First-principles data

BiMgInBr6 in P-31c was studied in r2SCAN+rVV10 shifted to the HSE06 gap, where its no(589 nm) equals 2.29 and its c-axis refractive index at 589 nm equals 2.26.
Bi2Ti2O7 in C2/m was studied in r2SCAN shifted to the HSE06 gap, where its refractive index for 589 nm light polarised at an angle of 33° to the a-axis equals 2.28, its refractive index nb at 589 nm equals 2.28 and its refractive index at 589 nm at 27° to the c axis equals 2.34.
Within r2SCAN+rVV10 shifted to the HSE06 gap, RbKNaBP2 in C2/m is found to have a refractive index nb at 589 nm of 2.04, a refractive index at 589 nm normal to the ab plane of 2.44 and an a-axis refractive index at 589 nm of 2.69.
NaLa2AlS5 in Cmc2_1 was studied in r2SCAN shifted to the HSE06 gap, where its a-axis refractive index at 589 nm equals 2.58, its refractive index nb at 589 nm equals 2.53 and its c-axis refractive index at 589 nm equals 2.55.
RbAgPuBr6 in P-31c was studied in r2SCAN+rVV10 shifted to the HSE06 gap, where its no(589 nm) equals 1.76 and its c-axis refractive index at 589 nm equals 1.86.
Tl2V3Br8 in C2/m was studied in r2SCAN+U+rVV10 shifted to the HSE06 gap, where its refractive index nb at 589 nm equals 2.00, its c-axis refractive index at 589 nm equals 2.01 and its RI (589 nm, ⊥ bc plane) equals 2.08.
Within r2SCAN+rVV10 shifted to the HSE06 gap, C6H14F2MoN2O4 in C2/c is found to have a refractive index for 589 nm light polarised at an angle of 19° to the a-axis of 1.58, a refractive index nb at 589 nm of 1.70 and a refractive index at 589 nm at 30° to the c axis of 1.82.
Dy2Co(SO4)2(TeO3)2 in P-1 was studied in r2SCAN+U shifted to the HSE06 gap, where its refractive index at 589 nm at 30° to the c axis equals 1.79, its n (λ = 589 nm, E at 54° to b) equals 1.86 and its refractive index for 589 nm light polarised at an angle of 22° to the a-axis equals 1.88.